Simulation summary

- freestanding (100)-oriented antipolar Pbca Hf0.5Zr0.5O2 thin film with a thickness of 6 cation layers, indexed on a 10.0 × 5.2 × 5.1 Å cell, Hf and Zr in alternate planes, with 1 NH3 taken up on each face per 27 Å² cell: HSE06 on r²SCAN+rVV10 geometries (remark: not checked against measurements; the bare film is only metastable; sensitive to the arrangement of H) change in ionisation energy from the bare film (from the bulk band edge, mean of both faces) -2.09 eV
- a free-standing (011) film of 8 cation layers cut from polar orthorhombic (Pca21) HfO2, polar axis c, at -1.5% biaxial strain, with 1 × (OH⁻ added on the positive face and H⁺ added on the negative face) per 36 Å² cell: one-shot HSE06 on r²SCAN+rVV10 orbitals and geometries (remark: not checked against measurements; the bare film is only metastable; sensitive to the arrangement of H) change in ionisation energy from the bare film (from the bulk band edge, mean of both faces) 0.09 eV
- substrate-free ZrO2 film with a thickness of 8 cation layers, cut parallel to the (011) plane of the polar Pca21 crystal, polar axis c, at -1.5% biaxial strain, with 1 × (OH⁻ added on the positive face and H⁺ added on the negative face) per 37 Å² cell: HSE06 on r²SCAN+rVV10 geometries (remark: not checked against measurements; the bare film is only metastable; sensitive to the arrangement of H) change in ionisation energy from the bare film (from the bulk band edge, mean of both faces) 0.23 eV